gas-phase ion-pair formation e⁻ + Mo(EtCp)2 → Mo(EtCp)⁺ (rearranged) + EtCp⁻ + e⁻ | B2GP-PLYP-D3(BJ)//ωB97X-D3(BJ) (remark: not checked against measurements) | thermodynamic threshold (T = 0 K) 9.45 eV
amorphous-like RuO₂ layer on Ru(0001) with 3.8 surface OH per nm² (modelling Ru's native oxide), reaction O-H* + Hf(NMe2)4 → O-Hf(NMe2)3* + HNMe2 (Hf(NMe2)4 = tetrakis(dimethylamido)hafnium), 1.57 nm² cell | optB88-vdW//r2SCAN+rVV10 (remark: not checked against measurements; its electronic state is in doubt; one patch of a glass that a learned potential made) | energy change of reaction from isolated reactants to adsorbed products -3.43 eV | overall reaction energy, separated reactants to separated products -2.58 eV | desorption energy of the gaseous by-product 0.85 eV
monomeric trimethylaluminum on bare Pt(111), coverage 0.94 per nm², intact | rev-vdW-DF2 (remark: the same calculation in r2SCAN+rVV10 missed its lab check; at best metastable, as a reacted form is lower in r2SCAN+rVV10) | E_ads (vs. ½ Al2Me6) -0.05 eV
the reaction Mo(CH2CHCH2)Cp(CO)2(g) + 1/8 (CH3)3CNH2(g) → Mo(s) + 11/4 CH3CCH(g) + 1/8 CH3CN(g) + 2 CO(g) | CCSD(T) with measured sublimation enthalpies | ΔH(298 K) of reaction 4.68 eV
α-GaN, vacancy–hydrogen complex (V_N–Hᵢ), charge +1, spin 1/2, about Cs symmetry, nucleus: Ga with 1 H at 1.79 Å and 3 N at 1.90 to 1.91 Å, 3.46 Å from the atom with the most spin | hybrid DFT (HSE06) (remark: this charge is never the stable one) | ⁶⁹Ga quadrupolar coupling constant C_Q 55.8 MHz | asymmetry parameter of the electric-field-gradient (EFG) tensor 0.21 | spin density integrated over the atom's Voronoi cell 0.016 electrons | atomic s spin population ρ_s (PAW sphere) 0.005 electrons | net p-electron spin within the atom's projector augmented-wave sphere 0.012 electrons | atomic d spin population ρ_d (PAW sphere) 0.006 electrons
hydrogenated amorphous silicon carbonitride (SiCN:H) with 39% H (modelled as Si36N22C28H54), reaction Si-CH3 + H2 → Si-H + CH4 of one molecule with one Si-CH3 bond, at one 1.86 Å bond picked for a low transition state, with the attacked Si bonded to 3 N and 1 C, and the leaving C to 3 H and 1 Si at angles of 109°, 112° and 113° to the bond, with the molecule beside it, before it reacts | r2SCAN+rVV10 (remark: the glass is a bond-switching model) | attacked-Si Bader charge 3.03 e | partial charge (Bader) on the leaving C -0.72 e | atoms-in-molecules (AIM) net charge of the molecule's attacking hydrogen 0.00 e | transferred-H Bader charge 0.00 e
H-terminated Ge(001)-(2×1) under −3.0% in-plane strain, reaction H* + H* → H2(g) (recombinative desorption) at the two atoms of one dimer (Ge-H and Ge-H), 2.41 nm² cell | transition-state theory on HSE06-D3(BJ)//r2SCAN+rVV10 with a ωB97M-V cluster correction (remark: r2SCAN+rVV10 missed its lab check on barriers) | decadic logarithm of the kinetic constant for passing over the barrier, k in s⁻¹, at 300 °C -7.6 | decadic logarithm of the kinetic constant for passing over the barrier, k in s⁻¹, at 400 °C -4.5 | decadic logarithm of the kinetic constant for passing over the barrier, k in s⁻¹, at 500 °C -2.1
the gas-phase ion-pair formation e⁻ + GeF2Cl → GeF2⁺ + Cl⁻ + e⁻ | r2SCAN-D4//ωB97X-D3(BJ) (remark: not checked against measurements) | thermodynamic threshold (T = 0 K) 9.66 eV
second transition state in the aqueous cleavage of the Si-C bond of Si(OH)3-CH2SiH3 (a cluster model of SiC or SiCO) by water, 3 further explicit waters, in pure water, associative path; at this point: Si-C breaks and 2 H transfers | ωB97M-V/SMD//B3LYP-D4 | Si-C Wiberg bond order (bond to the leaving group) 0.17 | IAO-derived charge of the silicon center 1.90 e | IAO partial charge of the leaving carbon atom -1.23 e
Pt single atom + V_S(top) + V_S(bottom), nearest pair, in free-standing 1T-ZrS₂ monolayer, where it lands | r2SCAN+rVV10 (remark: this method missed its lab check) | out-of-plane distance from the center plane of the sheet 1.50 Å
chlorine-terminated Si(110) surface, reaction AsH3(g) + Cl* → AsH2* + HCl(g) (exchange with a surface group; the two bonds swap partners) at a surface Si atom, 1.25 nm² cell | HSE06-D3(BJ)//r2SCAN+rVV10 with a CCSD(T) cluster correction (remark: not checked against measurements; includes a rearrangement after desorption; includes the strain of a crowded layer) | overall barrier for reaction and desorption, taken as the largest uphill energy difference from any earlier to any later state 3.31 eV
gaseous BH2Et, name: ethylborane | binary-encounter-Bethe (BEB) theory on Hartree-Fock orbitals with an ωB97M-V threshold (remark: not checked against measurements) | electron-impact total ionization cross section (TICS) at 12 eV 0.0690 Å² | electron-impact total ionization cross section (TICS) at 15 eV 0.764 Å² | electron-impact total ionization cross section (TICS) at 20 eV 2.65 Å² | electron-impact total ionization cross section (TICS) at 30 eV 5.50 Å² | electron-impact total ionization cross section (TICS) at 50 eV 7.79 Å² | electron-impact total ionization cross section (TICS) at 70 eV 8.23 Å²
gas-phase silylation Ir(Me-amd)(CO)2 + SiH4 → Ir(SiH3)(CO)2 + HMe-amd, HMe-amd: N,N'-dimethylacetamidine, Me-amd: N,N'-dimethylacetamidinate | ωB97M-V//ωB97X-D3(BJ) (remark: not checked against measurements) | enthalpy change at 298 K from the separated reactants to the singlet activated complex of step 2 of 2 59.0 kJ mol⁻¹
splitting of chemisorbed SiCl₂CH₂CHCH₂ into adsorbed SiClCH₂CHCH₂ and a chlorine adatom on Si-terminated NiSi₂(111) | harmonic transition-state theory on r2SCAN+rVV10//rev-vdW-DF2 (remark: the same calculation in rev-vdW-DF2 missed its lab check on barriers) | log10 of the forward rate constant in s⁻¹ at 200 °C 5.2 | log10 of the forward rate constant in s⁻¹ at 300 °C 6.5 | log10 of the forward rate constant in s⁻¹ at 400 °C 7.4 | log₁₀(k_−1/s⁻¹), reverse step, per site with θ = 1 for each reacting adsorbate, T = 300 °C 4.6
one added water molecule (whole or as two hydroxyls) in amorphous Ga-Zn oxide (Ga:Zn = 1:1), at a site beside a void where it rests at charge 0 as two hydroxyls, with O bonded to Ga at 2.01 Å, Zn at 2.10 Å, Ga at 2.14 Å, and O bonded to Ga at 2.01 Å, Zn at 2.04 Å, Fermi level at the conduction band minimum, against water vapour | HSE06 (relaxed in HSE06) (remark: a learned potential made the glass; not checked against measurements, and a related check on crystals missed; without dispersion; one site in one model) | formation energy in charge state 0 -0.25 eV
decomposition of CHCCHCC* to CCCHCC* and H* on the Sc/Si-terminated (010) surface of ScSi indexed with c < a < b | harmonic transition-state theory on RPBE//rev-vdW-DF2 | log10 of the forward rate constant in s⁻¹ at 200 °C 4.2 | log10 of the forward rate constant in s⁻¹ at 300 °C 5.7 | log10 of the forward rate constant in s⁻¹ at 400 °C 6.9 | log₁₀(k_−1/s⁻¹), reverse step, per site with θ = 1 for each reacting adsorbate, T = 300 °C 5.3
Sr-substituted m-phase Hf₀.₅Zr₀.₅O₂ (P21/c) with a Sr cation fraction of 9.38% and a compensating O-vacancy fraction of 4.69%, stress-free, one quasi-random Zr15Hf14Sr3O61 cell | DFT (r2SCAN) | orientationally averaged static dielectric constant, clamped cell 19.6 | smallest principal component of the clamped static dielectric tensor 16.9 | intermediate principal static dielectric constant (strain-clamped) 20.0 | largest principal low-frequency dielectric constant, clamped (fixed strain) 22.0
hydroxylated α-cristobalite SiO₂(101) (single silanols, 4.9 OH/nm²), Ta atom (in Cl3HOTa; bonded to O and 3 Cl, and to 2 O of the surface) of the adsorbed product of the step O-TaCl4* + H2O → O-TaCl3(OH)* + HCl (earlier: TaCl5 binds at O-H and loses Cl as HCl), coverage 0.61 per nm² | HSE06 ΔSCF on r2SCAN+rVV10 geometries (remark: its lab check passed, but had no case like this; its calibration, in a metal, may not carry over; the product may have lower forms; less sure for a transition metal in a compound) | Ta 4f7/2 core-level binding energy (CLBE, from the surface's pre-adsorption vacuum level, aligned to one measured peak) 33.30 eV
polar orthorhombic (Pca21) Hf0.5Zr0.5O2 with Ca on 3.12% of the cation sites and compensating vacancies on 1.56% of the O sites, (111) film at -2% biaxial strain, one quasi-random Zr16Hf15CaO63 cell, lowest unconstrained path found for polarization reversal in 32 formula units | DFT (PBEsol) (remark: not checked against measurements) | energy barrier to polarisation reversal, ΔE_b 27.3 meV per formula unit
dissociation of C₂H₅* into C₂H₄* and H* on the Al-terminated θ-CuAl₂(001) surface precovered with 10.9 N atoms/nm², 1.46 nm² cell | RPBE//rev-vdW-DF2 (remark: the surface itself rearranges; may include a further rebuilding of the surface) | intrinsic activation energy of the surface step, from the adsorbed reactant 1.65 eV | reverse reaction barrier with respect to separately adsorbed products 0.28 eV | E_TS(covered) − E_TS(clean), both relative to the gas phase 0.65 eV
initially bare TiN(100), after replacing 8.4 N per nm² by O, removal of one surface atom as Ti(g), 0.71 nm² cell | RPBE//r2SCAN+rVV10 (remark: not checked against measurements; an upper bound) | minimum removal energy over the sites sampled, any ligands coming from the surface 5.64 eV
ZnInGaO4 [R3m], W on Ga's site | hybrid DFT (HSE06) | shortest W–O separation, defect charge +3 1.81 Å | off-center displacement of W (charge state +3) 0.01 Å | shortest W–O separation, defect charge +2 1.81 Å | off-center displacement of W (charge state +2) 0.07 Å | shortest W–O separation, defect charge +1 1.91 Å | off-center displacement of W (charge state +1) 0.02 Å
gas-phase reaction AsH2(NEt2) → AsH2(NHEt) + C2H4 | transition-state theory on PBE0-D3(BJ) (remark: not checked against measurements) | log10 k∞ (s⁻¹) at 200 °C -15.7 | log10 k∞ (s⁻¹) at 300 °C -10.6 | log10 k∞ (s⁻¹) at 400 °C -7.0
bare Si0.5Ge0.5(100), with buckled dimers (p(2×2)), C atom (bonded to 3 H and O) of intact adsorbed MeOH, coverage 0.82 per nm² | HSE06 ΔSCF on r2SCAN+rVV10 geometries (remark: one random arrangement of the alloy; less sure, as electrons probably drifted into a level that the hole pulls down) | C 1s core-level binding energy (CLBE, from the surface's pre-adsorption vacuum level, aligned to one measured peak) 292.14 eV